Crystal	Space group	Case	Functional	Remark	Result
Ba4N2HBr(11-20) slab	R-3m	10.0-Å-thick slab	r²SCAN	-	distance between the film's outermost nuclei 9.131 Å; shortest distance between two atoms 2.470 Å
BaZn2Al(11-20) slab	R3m	6.5-Å-thick slab	MACE-MPA-0 (machine-learned potential)	-	surface energy 0.59 J/m²
CoPtCu	P4mm	-	r²SCAN	-	volume 12.7 Å³ per atom
yttrium sesquiselenide (Y2Se3)	C2/c	-	SevenNet-0+D3(BJ) (machine-learned potential)	-	formation energy -1.90 eV per atom
Y2CBr2	R-3m	-	optB88-vdW	doubtful	hole mass (harmonic mean over directions) 0.893 m_e
Cu7Al6(10-11) slab	R-3m	4.1-Å-thick slab	r²SCAN	-	work function 4.43 eV
Pt2ZnGa2(100) slab	P4/mbm	3.5-Å-thick slab	r²SCAN	-	surface energy 1.47 J/m²
NbSi4C5	I-4m2	-	HSE	-	density of states within about 0.4 eV of the Fermi level 0.226 states/eV per atom
Ba4CuPt7	C222_1	intermediate defect pair	HSE	-	density of states within about 0.4 eV of the Fermi level 0.356 states/eV per atom
BiSb2Te4	R-3m	sheet, 1 layer	HSE03	-	work function 4.27 eV
Na2ZnSiSe4(100) slab	I-4	16.6-Å-thick slab	vdW-DF3-opt1	-	ionization potential 5.88 eV
In5Al2P4Sb3	Cm	neutral native Al interstitial, supercell of 42 atoms	r²SCAN	-	largest shift of a host atom 1.063 Å
HfFe6Ga6	Immm	neutral Ga vacancy (site 3 of 3), 26-atom cell	HSEsol	-	density of states within about 0.4 eV of the Fermi level 0.387 states/eV per atom; spin polarisation near the Fermi level -18.76 %; net spin moment of the cell 31.61 μB; largest spin moment on one atom 3.025 μB
IrRhCo2	I-4m2	-	r²SCAN	-	volume 12.6 Å³ per atom
theta-manganese mononitride	I4/mmm	Ni substitutional on Mn, 1/16 substitution	r²SCAN	-	lattice constant a 2.969 Å; lattice constant c 4.154 Å; mean distance from the doped site to its 6 nearest neighbours 2.126 Å; change in volume per atom -0.518 %
Rb2LiCrI6(10-10) slab	P-3m1	20.5-Å-thick slab	DFT-LDA	-	electron affinity 4.34 eV